Calculated properties

LDA gives the (100) surface of SrPdAuAs2 (space group P4/nmm) (8.9 Å film) (remark: doubtful: it includes the strain energy of another functional's geometry) a surface energy σ of 0.92 J m-2.
PBEsol gives the cubic sodium lithium antimonide NaLi₂Sb(110) surface (space group Fm3̄m) (slab thickness = 12.0 Å) a surface energy σ of 0.56 J m-2.
N12 gives the (110) surface of YRhSb (space group F-43m) (11.4 Å film) a surface energy σ of 1.08 J m-2.
MACE-MPA-0 (machine-learned potential) gives the trigonal tantalum tungsten molybdenum carbide Ta₂WMoC₄(112̄0) surface (space group P3m1) (slab thickness = 5.9 Å) a surface energy σ of 2.71 J m-2.
MACE-MPA-0 (machine-learned potential) predicts that a (010)-oriented surface of monoclinic K₂W₂O₇ (potassium ditungstate) (space group P2₁/c) (slab thickness = 6.9 Å) (remark: doubtful) has a surface energy σ of 0.25 J m-2.
LDA predicts that the orthorhombic gallium aluminum nitride GaAl₄N₅(001) surface (space group Immm) (slab thickness = 14.4 Å) (remark: doubtful: it includes the strain energy of another functional's geometry) has a surface energy σ of 3.47 J m-2.
HSE06 predicts that the tetragonal intermetallic TaPt(101) surface (space group P4/mmm) (slab thickness = 13.8 Å) (remark: doubtful: it includes the strain energy of another functional's geometry) has a surface energy σ of 2.47 J m-2.
HSE06 gives the ilmenite-type calcium tin oxide(101̄1) surface (slab thickness = 9.1 Å) a surface energy σ of 1.35 J m-2.
CHGNet 0.3.0 (machine-learned potential) gives the (110) surface of U2PtC2 (space group I4/mmm) (4.9 Å film) a surface energy σ of 0.95 J m-2.
WC gives the orthorhombic CsO₄I(001) surface (space group Pnma) (slab thickness = 21.6 Å) (remark: doubtful: it includes the strain energy of another functional's geometry) a surface energy σ of 0.11 J m-2.
vdW-DF3-opt2 gives the cubic intermetallic Ti₃In(111) surface (space group Pm3̄m) (slab thickness = 9.5 Å) (remark: doubtful: it includes the strain energy of another functional's geometry) a surface energy σ of 1.84 J m-2.
r2SCAN predicts that the rhombohedral In₃Al₂N₄As(112̄0) surface (space group R3m) (slab thickness = 7.0 Å) has a surface energy σ of 0.97 J m-2.
r²SCAN+rVV10 predicts that the (0001) surface of Ir2CoAl4 (space group R-3m) (13.3 Å film) has a surface energy σ of 1.84 J m-2.
LDA predicts that the tetragonal intermetallic Ti₅Rh₄Pt(110) surface (space group P4/mmm) (slab thickness = 4.1 Å) (remark: doubtful: it includes the strain energy of another functional's geometry) has a surface energy σ of 2.43 J m-2.
r2SCAN gives the tetragonal LaRhAsO(100) surface (space group P4/nmm) (slab thickness = 4.1 Å) a surface energy σ of 1.06 J m-2.
SOGGA predicts that the (11-20) surface of BaPd2Ga (space group R-3m) (13.1 Å film) (remark: doubtful: it includes the strain energy of another functional's geometry) has a surface energy σ of 1.00 J m-2.
r²SCAN+rVV10 gives the monoclinic intermetallic La₂CoAg(010) surface (space group P2₁/m) (slab thickness = 4.5 Å) a surface energy σ of 0.91 J m-2.
r2SCAN predicts that the (101) surface of CsCo2S2 (space group I4/mmm) (7.1 Å film) has a surface energy σ of 0.47 J m-2.
mBEEF gives the hexagonal Cd₃SSeTe(101̄0) surface (space group P6₃mc) (slab thickness = 11.3 Å) (remark: doubtful: it includes the strain energy of another functional's geometry) a surface energy σ of 0.21 J m-2.
HSE06 predicts that the monoclinic cesium rubidium indium oxide CsRbIn₂O₂(010) surface (space group Cm) (slab thickness = 7.1 Å) (remark: doubtful: the cells may differ in a second way, such as a distortion that only some of them made, so their differences needn't come from the stated change) has a surface energy σ of 0.18 J m-2.
r2SCAN predicts that the tetragonal intermetallic V₅Mo₄(110) surface (space group I4/mmm) (slab thickness = 6.4 Å) has a surface energy σ of 2.96 J m-2.
BLYP predicts that the monoclinic lanthanum gallium antimonide La₄GaSb(100) surface (space group C2/c) (slab thickness = 12.3 Å) has a surface energy σ of 0.79 J m-2.
r²SCAN+SOC gives the tetragonal HfAsP(100) surface (space group P4/nmm) (slab thickness = 3.6 Å) (remark: doubtful: it includes the strain energy of another functional's geometry) a surface energy σ of 0.79 J m-2.
r²SCAN+D3(BJ)-ATM+SOC gives the trigonal intermetallic Nb₄V₂Mo₃(101̄0) surface (space group P3̄m1) (slab thickness = 15.5 Å) (remark: doubtful: it includes the strain energy of another functional's geometry) a surface energy σ of 3.12 J m-2.
PET-MAD-S 1.6 (machine-learned potential) gives the (100) surface of SrPtZn (space group P4/nmm) (4.3 Å film) a surface energy σ of 0.79 J m-2.
mBEEF predicts that the (100) surface of KAg2VO4 (space group I-42m) (14.5 Å film) (remark: doubtful: it includes the strain energy of another functional's geometry) has a surface energy σ of 0.34 J m-2.
PBEsol predicts that the trigonal rhodium zinc antimonide Rh₃Zn₂Sb(112̄0) surface (space group P3̄m1) (slab thickness = 4.3 Å) has a surface energy σ of 1.52 J m-2.
r2SCAN predicts that the (11-20) surface of RuAgCu2 (space group P3m1) (4.0 Å film) (remark: doubtful) has a surface energy σ of 1.63 J m-2.
MACE-MPA-0 (machine-learned potential) gives the hexagonal intermetallic Ag₃Sn(101̄0) surface (space group P6₃/mmc) (slab thickness = 10.3 Å) a surface energy σ of 0.55 J m-2.
PET-OMAD-S (machine-learned potential) gives the orthorhombic intermetallic HfZr₂Rh₃(010) surface (space group Immm) (slab thickness = 8.7 Å) a surface energy σ of 1.96 J m-2.
PBEsol gives the (110) surface of Pb3Sn2SeTe4 (space group I4/mmm) (9.5 Å film) a surface energy σ of 0.27 J m-2.
MACE-MPA-0 (machine-learned potential) gives the (100) surface of Rb4IrO4 (space group I4/m) (8.2 Å film) (remark: not the ground state) a surface energy σ of 0.37 J m-2.